r2SCAN gives ScCuGa2 in Cmcm, no. 63 a plasma energy ħω_p of 5.18 eV, an rms Fermi velocity ⟨v_F²⟩^(1/2) of 6.13 ×10⁵ m/s, a λ × ρ_0 of 12.2 ×10⁻¹⁶ Ω m², a minimum plasma energy ħω_p of 2.87 eV, a highest plasma frequency ω_p in any direction of 6.76 eV and a ρλ along the most favorable axis of 7.56 ×10⁻¹⁶ Ω m².

r2SCAN gives La2Fe5Si4 in Fmmm, no. 69 a magnetization M of 0.21 μB per atom.

r2SCAN gives Ti5Ir3 in P63/mcm, no. 193 a magnetization M of 0.07 μB per atom.

r2SCAN+rVV10 shifted to the HSE06 gap gives NaGdSe2 in R-3m, no. 166 a computed optical absorption onset relative to E_g of 0.39 eV, an E_onset (direct absorption, α = 10/μm) of 3.47 eV, an absorption coefficient at 589 nm from direct transitions of 0.00 per μm and a theoretical maximum power conversion efficiency of a 0.5 μm thick solar cell from direct absorption of 5.3 %.

r2SCAN predicts that Rh2CuSn4 in R-3m, no. 166 has a bulk modulus of 109 GPa.

HSE06 predicts that LiGaSi2O6 in C2/c, no. 15 has a computed energy gap of 6.52 eV.

r2SCAN+rVV10 predicts that GeO in I4/m has an electric field gradient V_zz at Ge of -14.6 ×10²¹ V/m², an EFG asymmetry parameter η at the Ge site of 0.22, a Ge quadrupolar coupling constant C_Q (absolute value) of 69.3 MHz, a highest-frequency Ge NQR line of 11.5 MHz, an electric field gradient V_zz at O of -9.60 ×10²¹ V/m² and an EFG asymmetry parameter η at the O site of 0.27.

r2SCAN+rVV10 gives C16H16BLiO20 in I-4, no. 82 an electron density-of-states effective mass of 22 m0, a 300 K effective density of conduction-band states N_C of 2.6e+21 per cm³, a ΔE to next CB of 0.00 eV, an effective hole mass of 48 m0, a hole density-of-states effective mass of 19 m0 and a valence-band effective DOS at 300 K of 2.1e+21 per cm³.

r2SCAN gives YPd7Te2 in I4/mmm, no. 139 a ⟨V_Bader⟩(Y) of 13.3 Å³, a ⟨V_Bader⟩(Pd) of 19.0 Å³ and a ⟨V_Bader⟩(Te) of 21.1 Å³.

r2SCAN+rVV10 gives K3Sc2PaTe6 in C2/m a computed band gap with SOC of 0.00 eV.

r2SCAN gives Yb6Cu23 in Fm-3m, no. 225 a computed energy gap of 0.00 eV.

r2SCAN predicts that HfZrNiCu in Amm2 has an electric field gradient V_zz at Cu of 5.08 ×10²¹ V/m², an EFG asymmetry parameter η at the Cu site of 0.04, a Cu quadrupolar coupling constant C_Q (absolute value) of 27.0 MHz and a highest-frequency Cu NQR line of 13.5 MHz.

r2SCAN+rVV10 gives K2SrGaBr5 in Cmc21 an electric field gradient V_zz at Sr of 2.02 ×10²¹ V/m², an EFG asymmetry parameter η at the Sr site of 0.70, a Sr quadrupolar coupling constant C_Q (absolute value) of 14.9 MHz, a highest-frequency Sr NQR line of 2.38 MHz, an electric field gradient V_zz at Ga of -3.75 ×10²¹ V/m² and an EFG asymmetry parameter η at the Ga site of 0.24.

HSE06 predicts that Ba3AsI2 in C2/m, no. 12 has a computed energy gap of 0.00 eV.

r2SCAN gives ordered Hg0.5Zn0.5S in Pmn21, no. 31 a bulk modulus divided by modulus of rigidity of 2.88, a longitudinal speed of sound of 4.00 km s⁻¹, a v_t of 1.95 km s⁻¹, an average sound velocity of 2.19 km s⁻¹, a Debye temperature θ_D of 231 K and a κ_min of 0.55 W/mK.

r2SCAN gives Ni5Zn4Al in P4/mmm a product of resistivity and electron mean free path along the least favourable axis of 12.8 ×10⁻¹⁶ Ω m².